Calculated properties

Formula	Space group	Theory	Result
SrMgPt$_2$Al$_2$	P$\bar{3}$m1	r2SCAN	volume 20.4 Å³ per atom
BaAlGeF	P4/nmm	r2SCAN	shear modulus 31.0 GPa; Young's modulus 77.9 GPa; Poisson ratio 0.26; density 4.81 g/cm³; hydrostatic bulk modulus 53.1 GPa; universal anisotropy index 0.17
PdCu$_5$Al$_6$	Cmmm	r2SCAN	unscreened plasma energy of free electrons 5.42 eV; least unscreened plasma energy over polarisations 5.08 eV; lowest plasmon 16.49 eV; plasmonic quality −ε1/ε2 at 633 nm 0.34; sunlight absorbed by an opaque piece 30 %; daylight through a 10 nm film 13 %
C$_9$H$_{14}$Br$_4$	P$\bar{1}$	r2SCAN+rVV10 shifted to the HSE06 gap	refractive index at long wavelengths 1.75; electronic permittivity 3.06; refractive index at 589 nm 1.78; birefringence at long wavelengths 0.052; birefringence at 589 nm 0.056; Abbe number 42
Ba3Ga2(HPO3)6	R-3	r2SCAN	field gradient Vzz (Ba) -10.5 ×10²¹ V/m²; field gradient's asymmetry (Ba) 0.80; quadrupole coupling size (Ba) 59.9 MHz; highest NQR line (Ba) 33.0 MHz
RbLiTlSe$_2$	C2/m	r2SCAN+rVV10	mean Bader charge (Rb) 0.81 e; mean Bader charge (Li) 0.89 e; mean Bader charge (Tl) 0.49 e; mean Bader charge (Se) -1.10 e
Sr3P	R-3m	r2SCAN+rVV10	log moment slope with log volume -0.39; hydrostatic bulk modulus 16.3 GPa
Sc$_3$VC$_4$	Immm	r2SCAN	field gradient Vzz (V) -3.35 ×10²¹ V/m²; field gradient's asymmetry (V) 0.80; quadrupole coupling size (V) 4.22 MHz; highest NQR line (V) 0.842 MHz; field gradient Vzz (C) 1.43 ×10²¹ V/m²; field gradient's asymmetry (C) 0.08
CsAs$_3$O$_8$	C2/c	r2SCAN	elastic constant (C11) 85.0 GPa; elastic constant (C12) 61.0 GPa; elastic constant (C13) 53.3 GPa; elastic constant (C22) 112 GPa; elastic constant (C23) 47.6 GPa; elastic constant (C33) 98.0 GPa
HfNb$_2$Ga	Cmcm	r2SCAN	plasma frequency 4.31 eV; rms Fermi velocity 4.06 ×10⁵ m/s; resistivity times mean free path 11.8 ×10⁻¹⁶ Ω m²; lowest plasma frequency 3.10 eV; highest plasma frequency 5.37 eV; resistivity times mean free path along best axis 7.77 ×10⁻¹⁶ Ω m²
HfAu$_6$In	C2/m	r2SCAN	field gradient Vzz (Hf) -5.91 ×10²¹ V/m²; field gradient's asymmetry (Hf) 0.72; quadrupole coupling size (Hf) 482 MHz; highest NQR line (Hf) 97.6 MHz; field gradient Vzz (In) 6.24 ×10²¹ V/m²; field gradient's asymmetry (In) 0.06
KNaAuBi	P2$_1$/m	r2SCAN+rVV10	electron mass (along b) 0.12 m_e; electron mass (at 18° from c) 0.72 m_e; electron mass (at 18° from the normal to the bc plane) 1.0 m_e
BaCeO$_3$ (barium cerate)	Pnma	r2SCAN	elastic constant (C44) 51.0 GPa; elastic constant (C55) 51.2 GPa; elastic constant (C66) 51.0 GPa
K$_2$Zr(AsO$_4$)$_2$	P$\bar{3}$	r2SCAN	formation energy -2.18 eV per atom
Ti2Ni9Pt	P4/mmm	r2SCAN	mean Bader basin volume (Ti) 8.8 Å³; mean Bader basin volume (Ni) 11.6 Å³; mean Bader basin volume (Pt) 16.6 Å³
Y3Pd2Ge4	C2/m	r2SCAN	interband ε2 (3 eV) 11; interband ε2 (5 eV) 9.2
MgIr2B2	I4/mmm	r2SCAN	mean Bader charge (Mg) 1.67 e; mean Bader charge (Ir) -0.89 e; mean Bader charge (B) 0.05 e
LiTlTeS3	Cmcm	r2SCAN	plasma frequency 2.27 eV; rms Fermi velocity 7.49 ×10⁵ m/s; resistivity times mean free path 80.3 ×10⁻¹⁶ Ω m²; lowest plasma frequency 0.45 eV; highest plasma frequency 3.77 eV; resistivity times mean free path along best axis 31.3 ×10⁻¹⁶ Ω m²
CrGa$_2$	P4/mmm	r2SCAN	quadrupole coupling size (Ga) 57.7 MHz; highest NQR line (Ga) 30.7 MHz
SrCuCrSe3	P21/m	r2SCAN	largest spin moment within a sphere 2.95 μB
Cu2Mo(NH3)4(CN)8	Fdd2	r2SCAN+rVV10	site moments (Cu) 0.68 μB
Ra$_2$YCu$_2$CoO$_7$	Pmmm	r2SCAN+U	distance to the next valence band of its spin 0.00 eV
Ag2HgGeTe3S	Cm	r2SCAN+rVV10	hole mass (along b) 0.22 m_e; hole mass (normal to the ab plane) 0.56 m_e; hole mass (along a) 1.6 m_e
Ca$_3$Rh$_4$Si$_4$	I$\bar{4}$3m	r2SCAN	formation energy -0.96 eV per atom
KCd$_2$Zn$_2$As$_2$P	R$\bar{3}$m	r2SCAN	electron mass (in the ab plane) 0.075 m_e; electron mass (along c) 0.15 m_e
Rb$_2$MgPo$_2$	Ibam	r2SCAN+rVV10	hole mass (along c) 0.93 m_e; hole mass (along b) 1.9 m_e; hole mass (along a) 8.7 m_e
CrRh$_5$Zn$_2$	I4/mmm	r2SCAN	volume 13.5 Å³ per atom
delafossite TlYbSe$_2$	-	r2SCAN+rVV10	mean Bader charge (Tl) 0.58 e; mean Bader charge (Yb) 1.74 e; mean Bader charge (Se) -1.16 e
Ti$_6$CoZn$_5$	Immm	r2SCAN	states at the Fermi level 0.42 per eV per atom
Mg2CrF6	P42/mnm	r2SCAN+U	volume 11.4 Å³ per atom
Ra$_3$HgGe$_2$O$_8$	P$\bar{3}$m1	r2SCAN	electron density of states mass 0.36 m_e; effective density of conduction states at 300 K 5.5e+18 per cm³; distance to the next conduction band 3.29 eV; hole mass 2.3 m_e; hole density of states mass 9.9 m_e; effective density of valence states at 300 K 7.9e+20 per cm³
Ta$_6$CrRu$_3$	P2$_1$/m	r2SCAN	nearest neighbours (Ta–Cr) 2.65 Å; nearest neighbours (Ta–Ru) 2.67 Å; nearest neighbours (Ta–Ta) 2.74 Å